{"compound": "Sr2ScIr4Ge3", "space_group": "P-4m2", "system": "neutral antisite Sc on the Ir sublattice (site 1 of 3), 30-atom host supercell, chemical potentials taken from the elemental phases", "method": "r²SCAN+SOC", "remark": "doubtful: it includes the strain energy of another functional's geometry", "defect formation energy [eV]": 0.35}
{"compound": "(0 0 1)-oriented Ag4SnSe5 surface", "space_group": "I4/m", "system": "5.5 Å thick film", "method": "DFT-r2SCAN", "DOS near EF (about ±0.2 eV) [states/eV per atom]": 0.508}
{"compound": "Ba2Sr3SnS6", "space_group": "C2", "method": "DFT-HSE06", "calculated Eg [eV]": 2.78}
{"compound": "Ag4TeSe3S2", "space_group": "Cm", "method": "PET-OMat-S (machine-learned potential)", "heat of formation [eV per atom]": -0.01}
{"compound": "Ti2TaMo3", "system": "(110) film, about 9 Å thick, with W for the outermost Ti", "method": "vdW-DF2", "DOS near EF (about ±0.2 eV) [states/eV per atom]": 0.882}
{"compound": "(11-20)-oriented In2Ga2STe3 surface", "space_group": "R3m", "system": "10.4 Å thick film", "method": "HISS", "workfunction [eV]": 4.56}
{"compound": "HfFeB4", "space_group": "Cmmm", "method": "DFT-PBEsol", "heat of formation [eV per atom]": -0.72}
{"compound": "stibnite Sb2S3", "system": "two-dimensional structure, thickness 1 layer", "method": "rev-vdW-DF2", "electron affinity [eV]": 4.45}
{"compound": "Zr2Pd2AlSb", "space_group": "I-42d", "system": "(110) surface, 11.0 Å film", "method": "DFT-r2SCAN", "surface energy γ [J/m^2]": 1.80}
{"compound": "(10-10)-oriented Zr3Ti3SiAs2 surface", "space_group": "P-62m", "system": "12.0 Å thick film", "method": "TASK", "DOS near EF (about ±0.2 eV) [states/eV per atom]": 0.762}
{"compound": "AgAu2VSe4", "space_group": "P-42m", "method": "DFT-HSE06", "me* [m0]": 1.72}
{"compound": "YSc5P6", "space_group": "C2/m", "system": "(010) surface, 16.9 Å film", "method": "DFT-r2SCAN", "workfunction [eV]": 4.36}
{"compound": "CrNi3Te4", "space_group": "P-43m", "method": "DFT-PBEsol", "unit-cell parameter a [Å]": 5.585}
{"compound": "(1 1 0)-oriented BaZnP surface", "space_group": "C2/m", "system": "11.7 Å thick film", "method": "DFT-HSE06", "calculated smallest valence-to-conduction band gap at the same k-point [eV]": 0.933}
{"compound": "tetragonal perovskite KNbO3", "method": "DFT-r2SCAN", "unit-cell parameter a [Å]": 3.977, "lattice constant c [Å]": 4.102, "experimental value": "a = 4.002, c = 4.064 Å (tetragonal perovskite)"}
{"compound": "InGa2TeSe2", "space_group": "Cm", "system": "two-dimensional structure, 2-layer slab", "method": "PBE0@PBE", "remark": "doubtful", "electron affinity [eV]": 3.43}
{"compound": "Cu2MoCl6", "space_group": "R3", "method": "HSE06+D3(BJ)", "remark": "doubtful", "calculated Eg [eV]": 0.65}
{"compound": "Ir3NiSi2", "space_group": "P-4m2", "system": "neutral missing Ir atom (site 3 of 3), supercell size: 24 atoms", "method": "DFT-r2SCAN", "DOS near EF (about ±0.4 eV) [states/eV per atom]": 0.567}
{"compound": "Mo2Re2S7Se", "space_group": "Pm", "system": "neutral Se self-interstitial, supercell size: 24 atoms", "method": "BEEF-vdW", "remark": "doubtful: the cells may differ in a second way, such as a distortion that only some of them made, so their differences needn't come from the stated change", "DOS near EF (about ±0.4 eV) [states/eV per atom]": 0.363}
{"compound": "WMoS2Te2", "space_group": "Pm", "system": "two-dimensional structure, 2-layer slab", "method": "TM", "remark": "doubtful", "ionization potential [eV]": 5.81}
{"compound": "CuGe3As4", "space_group": "Pmn21", "system": "Sb dopant on an As site (site 1 of 3), substituted fraction x = 1/16", "method": "r²SCAN+D3(BJ)-ATM", "substitutional energy [eV]": 0.43}
{"compound": "ScSbSe2S", "space_group": "Pm", "method": "HSE06+D3", "excess enthalpy over a mechanical mixture of P21/m ScSbSe3 and P21/m ScSbS3 [meV per atom]": 6.325}
{"compound": "LaHBr2", "space_group": "P63/mmc", "method": "HSEsol", "calculated Eg [eV]": 4.88}
{"compound": "Y2ScGaN4", "space_group": "C2/m", "system": "neutral missing Y atom, supercell size: 32 atoms", "method": "DFT-HSE06", "remark": "doubtful: the moment doesn't fit the electron count, so bands are partly filled on this k-mesh", "calculated widest DOS gap near the Fermi level EF [eV]": 0.775, "calculated occupied-unoccupied gap [eV]": 0.000, "net spin magnetization integrated over the cell [Bohr magnetons]": 2.75, "largest local magnetic moment (spin contribution) [Bohr magnetons]": 0.687}
{"compound": "Sc10Sb5As3Se2", "space_group": "Pm", "method": "DFT (LDA)", "remark": "doubtful: it includes the strain energy of another functional's geometry", "excess enthalpy over a mechanical mixture of I4/m Sc5Sb4Se and I4/m Sc5As4Se [meV per atom]": 24.09}
{"compound": "(1 0 0)-oriented PtIn5 surface", "space_group": "P21/m", "system": "12.5 Å thick film", "method": "DFT-HSE06", "workfunction [eV]": 4.13}
{"compound": "IrRh2Pt", "space_group": "P4/mmm", "system": "Mn dopant on a Rh site, substituted fraction x = 1/16", "method": "r²SCAN+rVV10", "DOS near EF (about ±0.4 eV) [states/eV per atom]": 1.099, "spin polarization near the Fermi level [%]": 0.13, "largest local magnetic moment (spin contribution) [Bohr magnetons]": 3.791}
{"compound": "LaZnSi", "space_group": "P63/mmc", "system": "(11-20) surface, 8.3 Å film", "method": "DFT-HSE06", "calculated Eg [eV]": 0.00}
{"compound": "sodalite-type Ca4Al6O13", "system": "Ag dopant on a Ca site, substituted fraction x = 1/8", "method": "AM05", "net spin magnetization integrated over the cell [Bohr magnetons]": 1, "largest local magnetic moment (spin contribution) [Bohr magnetons]": 0.359}
{"compound": "(1 1 0)-oriented Sc2ZnAl surface", "space_group": "P4/mmm", "system": "9.3 Å thick film", "method": "DFT-PBEsol", "workfunction [eV]": 3.83}
{"compound": "Li2RhGa", "space_group": "F-43m", "system": "neutral antisite Rh on the Ga sublattice, supercell size: 32 atoms", "method": "DFT-PBEsol", "DOS near EF (about ±0.4 eV) [states/eV per atom]": 0.416}
{"compound": "(0 0 1)-oriented Pd4As surface", "space_group": "P-421c", "system": "11.3 Å thick film", "method": "r²SCAN+SOC", "workfunction [eV]": 4.72}